First-principles data

product complex of the vapor-phase ligand redistribution Rh(CH2CHCH2)3 + SiCl4 → Rh(CH2CHCH2)2Cl + SiCl3CH2CHCH2, S = 0 by ωB97X-D3(BJ) => molar entropy at 298 K and 1 bar referenced to the isolated reactants -163.5 J/(mol K), Hirshfeld charge of the first reactant fragment 0.35 e
carbon [Fd-3m, #227], divacancy (V_C–V_C), minimum-energy configuration at every charge state by DFT (r2SCAN) (remark: the spin is unsure) => relaxation volume for q = -1, EF at the VBM -0.3 Å3, charge-state -1 relaxation volume, Fermi level pinned to the conduction band edge -1.1 Å3, min. slope of formation energy vs. (001) biaxial tensile strain across orientational variants of the defect, q = -1, EF = VBM -28 meV/%, (dE_f/dε_∥)_max over orientations, (001) biaxial strain, tension positive, q = -1, EF = E_VBM 34 meV/%, minimum ∂E_form/∂ε over orientations, uniaxial tension along [110] with lateral relaxation, charge state -1, Fermi level at Ev -54 meV/%, max. dE_f/dε over orientations (uniaxial stress ∥ [110], tensile ε > 0, q = -1, EF = E_VBM) 29 meV/%